Computed values

formula; space group; experimental value; method; remark; E_f [eV per atom]
Nb-Mn-Co-Al compound Nb3Mn5Co3Al; P3m1; -; optB86b-vdW; doubtful: it includes the strain energy of another functional's geometry; -0.25
ordered Ba0.5Sr0.5SnBr6; R-3m; -; DFT-PBEsol; -; -1.35
Ta-V-Ni-Hg compound TaV2Ni6Hg3; Cmmm; -; PET-OMat-S (machine-learned potential); -; 0.00
lead strontium tantalum selenide Pb3SrTa2Se9; P-3m1; -; MACE-MPA-0 (machine-learned potential); -; -0.60
barium magnesium bismuth fluoride BaMgBiF; P4/nmm; -; SOGGA; -; -1.87
Cs3SO4Br; P-43m; -; SevenNet-l3i5 (machine-learned potential); -; -1.70
titanium aluminum nitride Ti7AlN2; Fm-3m; -; DFT-PBEsol; -; -0.94
cobalt gold nitride Co3AuN; P-4m2; -; SevenNet-0 (machine-learned potential); not the ground state; 0.11
Y3ZrRh4; P4/mmm; -; DFT-r2SCAN; -; -0.89
RbSnBi; P63mc; -; DFT-r2SCAN; -; -0.35
lead calcium oxide PbCa3O4; Pm-3m; -; WC; -; -2.48
TiPd3Au2; Cmmm; -; DFT-HSE06; -; -0.52
hexagonal Laves phase Mn2Co3Ge; P63/mmc; -; DFT (LDA); doubtful: it includes the strain energy of another functional's geometry; 0.18
half-Heusler HfPtPb; F-43m; -; DFT-r2SCAN; -; -0.80
In2GaPAs2; I-4m2; -; DFT (LDA); doubtful: it includes the strain energy of another functional's geometry; -0.23
Fe-Co-Mn compound Fe3Co3Mn2; Fmmm; -; SevenNet-l3i5 (machine-learned potential); -; -0.01
ordered Sr2Zn0.5Cd0.5Pb2OS6; P-4; -; DFT-PBEsol; -; -0.99
POBr3; Pmn2_1; POBr3 (Pnma): formation enthalpy -114.6 kcal/mol (298 K); MACE-MPA-0+D3(BJ) (machine-learned potential); -; -1.06
Y-Co-Ru compound Y2CoRu2; Immm; -; MACE-MPA-0 (machine-learned potential); -; -0.22
lead tin selenide Pb5SnSe6; C2/m; -; DFT-HSE06; -; -0.58
gold scandium indium sulfide Au2ScInS4; P222_1; -; DFT (LDA); doubtful: it includes the strain energy of another functional's geometry; -0.67
ordered Cs0.5Rb0.5PbBr3; P4/mmm; -; revTPSS; doubtful: it includes the strain energy of another functional's geometry; -1.37
MoNbSeTe3; P3m1; -; SOGGA; doubtful: it includes the strain energy of another functional's geometry; -0.44
ZnAlNSe; R3m; -; RPA@r2SCAN; -; -0.75